First-principles data

r2SCAN+rVV10 gives Y2SbS in R-3m an average partial charge on yttrium by Bader partitioning of 1.73 e, an average partial charge on antimony by Bader partitioning of -1.78 e and an average partial charge on sulfur by Bader partitioning of -1.67 e. r2SCAN+SOC predicts that Tl2CN2 in P-1 has a valence-band spin splitting of 0.00 meV, an α (VB spin splitting) of 0.00 eV Å, a conduction-band spin splitting Δ_c of 0.00 meV and a linear spin-splitting coefficient of the conduction band of 0.00 eV Å. DFT-HSE06 predicts that RaBrF in P4/nmm has a calculated VBM–CBM gap of 6.1 eV. DFT-r2SCAN gives Zn4Fe3 in I4/mmm a free-carrier plasma frequency of 6.40 eV, a √⟨v_F²⟩ of 7.98 ×10⁵ m/s, a figure of merit ρ_0λ of 11.2 ×10⁻¹⁶ Ω m², a plasma frequency along the direction where it is lowest of 5.98 eV, a Drude plasma energy (maximum over directions) of 6.61 eV and a resistivity × MFP along the best axis of 9.79 ×10⁻¹⁶ Ω m². r2SCAN+U+rVV10 predicts that KAgFe2Cl8 in P-3m1 has an average partial charge on potassium by Bader partitioning of 0.89 e, an average partial charge on silver by Bader partitioning of 0.72 e, an average partial charge on iron by Bader partitioning of 1.61 e and an average partial charge on chlorine by Bader partitioning of -0.60 e. DFT-r2SCAN gives Pt6IrRh2 in P-1 a density of states at the Fermi level with spin-orbit coupling of 1.40 per eV per atom and a cohesive energy per atom with spin-orbit coupling (SOC) of 5.30 eV/atom. DFT-r2SCAN predicts that Nb4InO5F in P4/mmm has an electric field gradient V_zz at In of -1.20 ×10²¹ V/m², an asymmetry parameter η of the In EFG tensor of 0.00, a magnitude of C_Q(In) of 22.5 MHz, a position of the highest-frequency peak in the indium NQR spectrum of 3.75 MHz, an electric field gradient V_zz at F of 8.28 ×10²¹ V/m² and an asymmetry parameter η of the F EFG tensor of 0.00. DFT-r2SCAN predicts that AlCuY4 in C2/c has a first-neighbor distance r(Y–Cu) of 2.80 Å and a first-neighbor distance r(Y–Al) of 3.10 Å.